{"compound": "RbNbO3", "space_group": "R3m", "method": "PBEsol", "net magnetization [μB/atom]": 0.00}
{"compound": "Li2PdZnGa2", "space_group": "P-3m1", "method": "r²SCAN", "cell volume per atom [A^3/atom]": 13.9}
{"compound": "ZrCd2Pb", "space_group": "P4/mmm, #123", "method": "linear response in PBEsol", "λ": 0.39}
{"compound": "YRu2As2", "space_group": "I4/mmm, #139", "system": "wavelength: 633, thickness: 10", "method": "PBEsol, for the best-conducting or the mean polarisation", "remark": "above a zero of ε1 at 2.06 eV that is too damped to count", "lowest plasmon energy for the electric field along the most conductive direction or averaged over directions [eV]": 19.29}
{"compound": "Na2CuP", "space_group": "Cmcm, #63", "method": "r2SCAN, of the electrons alone", "optical index n": 2.957, "birefringence": 1.098}
{"compound": "Co2GaAl", "space_group": "Fm-3m, #225", "method": "r²SCAN", "formation energy [eV/atom]": -0.36}
{"compound": "In2GeSiO6", "space_group": "P312, #149", "system": "temperature: 300, carriers: holes, doping: 19", "method": "r²SCAN", "valence-band deformation potential [eV]": 3.3, "high-frequency dielectric constant ε_∞ used in the AMSET calculation": 3.7, "static dielectric constant used in AMSET": 8.6, "effective PO phonon energy ħω_PO [meV]": 61, "longitudinal elastic constant c_l (input to AMSET) [GPa]": 191}
{"compound": "Hg3PCl3", "space_group": "P-3m1, #164", "method": "r2SCAN with spin-orbit coupling", "r2SCAN spin splitting at the valence band maximum [meV]": 0.000, "r2SCAN-calculated Rashba SOC parameter α of the VB edge [eV Å]": 0.00, "CBM spin splitting (r2SCAN) [meV]": 0.000, "r2SCAN Rashba coefficient α_R at the CBM [eV Å]": 0.00, "valence-band-edge valley splitting calculated with r²SCAN [meV]": 0.000}